Computed values

crystal; symmetry; system; method; remark; defect formation energy [eV]
Ag-Zn-Al compound Ag3Zn3Al; P63/m, hexagonal; neutral Al_Zn center, 28-atom host supercell, chemical potentials taken from the elemental phases; LDA; doubtful: it includes the strain energy of another functional's geometry; -0.02
Mg-La-Al compound Mg2La3Al7; R-3m, rhombohedral; neutral V_La center (20-fold site), 48-atom host supercell, chemical potentials taken from the elemental phases; GGA-PBEsol; -; 2.25
La-Sc-Ga compound LaSc2Ga2; I4/mmm, tetragonal; neutral Ga_La center, 25-atom host supercell, chemical potentials taken from the elemental phases; HSE; doubtful: it includes the strain energy of another functional's geometry; 3.63
La8Ir5Ni; I-4; neutral Ir vacancy (site 1 of 2), 28-atom cell, from the pure elements; BEEF-vdW; doubtful: it includes the strain energy of another functional's geometry; 1.38